Calculated properties

SrMg2As2 (P-3m1) by HSE06 with spin-orbit coupling where it matters, at 300 K -> HSE06 hole DOS mass 0.85 m0
ordered Cs0.75K0.25Se (Immm) by HSE06 with spin-orbit coupling where it matters, at 300 K -> HSE06 hole DOS mass 3.95 m0
Li2ThAs2 (P-3m1) by HSE06 with spin-orbit coupling where it matters, at 300 K -> HSE06 hole DOS mass 0.49 m0
SnGeO3 (R-3) by HSE06 with spin-orbit coupling where it matters, at 300 K -> HSE06 hole DOS mass 0.63 m0
CdO (Fm-3m) by HSE06 with spin-orbit coupling where it matters, at 300 K -> HSE06 hole DOS mass 5.32 m0
NaCa2Lu2AsSe2S2 (C2/m), carriers: holes by HSE06 with spin-orbit coupling where it matters, at 300 K -> HSE06 hole DOS mass 0.74 m0
DyAgSe2 (I41md) by HSE06 with spin-orbit coupling where it matters, at 300 K (remark: without spin-orbit coupling) -> HSE06 hole DOS mass 1.51 m0, n-type DOS effective mass md* at the HSE06 level 0.22 m0
MnAlSi (Fdd2) by HSE06 with spin-orbit coupling where it matters, at 300 K (remark: without spin-orbit coupling) -> HSE06 hole DOS mass 0.88 m0
Ag8SF6 (R-3) by HSE06 with spin-orbit coupling where it matters, at 300 K -> HSE06 hole DOS mass 3.39 m0
Pt(SO4)2 (P-3) by HSE06 with spin-orbit coupling where it matters, at 300 K -> HSE06 hole DOS mass 6.82 m0
GaGeAs2 (P-3m1), carriers: holes by HSE06 with spin-orbit coupling where it matters, at 300 K -> HSE06 hole DOS mass 0.89 m0
GeTe (P213), carriers: holes by HSE06 with spin-orbit coupling where it matters, at 300 K -> HSE06 hole DOS mass 1.55 m0